Computed values

Task: estimate the GGA-PBE result for tetragonal Al2BiLaO6 (space group #121).
Answer: cell volume per atom 11.1 Å^3/atom

Task: estimate the GW (G₀W₀@PBE) result for vacancy-ordered double perovskite Rb2PtCl6 (space group Fm-3m) (on the lattice of Cs2PtCl6).
Answer: calculated E_g 4.47 eV

Task: estimate the PBE+D3(BJ) result for In4S3Te3 (space group Cm).
Answer: cell volume per atom 26.8 Å^3/atom

Q: What does GGA-PBEsol give for BiVTe4 (space group P2/m) (-2.4% biaxial strain in the (001) plane)?
A: The cell volume per atom is 27.7 Å^3/atom.

Task: estimate the GGA-PBEsol result for orthorhombic W3GeSi5 (space group #42) (at 2.5 gigapascals) (remark: doubtful).
Answer: density of states within about 0.2 eV of the Fermi energy 0.094 states/eV per atom

Q: What does GGA-PBEsol give for rhombohedral AlFeBi2O6 (space group #146) (uniaxial strain ε = +1.5% along [0001]) (remark: not the ground state)?
A: The average lateral strain is -0.217 %.

Q: What does GGA-PBEsol give for L12 AuAg3 (space group Pm-3m)?
A: The a is 4.054 Å, the ρ is 12.98 g/cm3 and the mean distance to the closest neighbouring atom is 2.866 Å.

Q: What does revTPSS give for tetragonal Al3As2Sb (space group #119) (remark: doubtful: it includes the strain energy of another functional's geometry)?
A: The formation enthalpy is -0.30 eV atom⁻¹.

Task: estimate the LDA result for a sheet of Ti2S3Se (remark: doubtful: it includes the strain energy of another functional's geometry).
Answer: formation enthalpy -1.32 eV atom⁻¹

Task: estimate the GGA-PBE result for trigonal ReMoS2Se2 (space group #156) (at 4.5 gigapascals).
Answer: density of states within about 0.2 eV of the Fermi energy 0.410 states/eV per atom

Task: estimate the optB88-vdW result for alpha-tin(II) oxide.
Answer: bulk modulus 36 GPa
Experiment gives it a bulk modulus of 35 GPa.

Task: estimate the GGA-PBEsol result for Ni (space group Fm-3m) (no spin).
Answer: calculated E_g 0.00 eV
When Ni (Fm-3m) is measured, the band gap is 0 eV (a metal, no gap).

Task: estimate the LDA result for rhombohedral NiCoSi2Sb2 (space group #160).
Answer: formation enthalpy 0.00 eV atom⁻¹

Q: What does GGA-PBEsol give for Al4P3N (space group P-43m) (remark: without LO-TO splitting)?
A: The ω_max(Γ) is 518 cm⁻¹.

Task: estimate the PBE+D3(BJ) result for rhombohedral ordered Ga0.5Al0.5Sb (space group #160).
Answer: formation enthalpy -0.10 eV atom⁻¹

Task: estimate the GGA-PBEsol result for rhombohedral ordered In0.75Ga0.25P0.25As0.75 (space group #160) (+3% strain along the [11-20] axis, no transverse cell relaxation).
Answer: mean distance to the closest neighbouring atom 2.559 Å, shortest As–neighbor distance in the first coordination shell 2.466 Å and longest As bond length in the first coordination shell 2.641 Å

Task: estimate the GGA-PBEsol result for rock salt zirconium(IV) carbide.
Answer: ρ 6.739 g/cm3, mean distance to the closest neighbouring atom 2.334 Å, a 4.668 Å and mean distance between the zirconium site and the 6 closest atoms 2.334 Å
In experiments on it, the density is 6.56 g/cm³ (cubic, theoretical density) and a = 4.689 Å (NaCl type).

Q: What does PET-OMAD-S (machine-learned potential) give for a sheet of ScSbSeTe2 (-2.4% biaxial strain in its plane) (remark: without LO-TO splitting)?
A: The ω_max(Γ) is 248 cm⁻¹.

Task: estimate the GGA-PBE result for monoclinic NiCoGeSi (space group #6).
Answer: cell volume per atom 12.8 Å^3/atom

Q: What does MACE-MPA-0 (machine-learned potential) give for rhombohedral ordered NaTa0.5Nb0.5O3 (space group #148)?
A: The cell volume per atom is 12.3 Å^3/atom.

Task: estimate the r2SCAN+rVV10 result for monoclinic HfSSe (space group #12) (under +2.25% shear between [010] and [001]) (remark: without LO-TO splitting).
Answer: ω_max(Γ) 315 cm⁻¹

Q: What does EAM (force field) give for monoclinic Cu2AgCo (space group #12) ((001)-plane biaxial strain: +1%)?
A: The cell volume per atom is 13.4 Å^3/atom.

Task: estimate the GGA-PBEsol result for rhombohedral scandium orthoaluminate (space group #161).
Answer: lowest zone-center optical phonon frequency (negative if imaginary) 236.8 cm⁻¹, mean clamped-ion dielectric constant 4.242, directionally averaged long-wavelength refractive index 2.060 and birefringence Δn (n_e − n_o) -0.065

Q: What does rigid-ion Morse (force field) give for monoclinic ZnSc2SiO6 (space group #14)?
A: The Hill shear modulus is 95.46 GPa, the isotropic Young's modulus in the Voigt–Reuss–Hill (VRH) scheme is 243.7 GPa, the isotropic Poisson ratio (VRH) is 0.276, the longitudinal sound velocity v_l (polycrystalline) is 8.119 km/s, the transverse sound velocity v_t of the polycrystalline aggregate is 4.514 km/s and the Debye temperature from elastic constants is 697.0 K.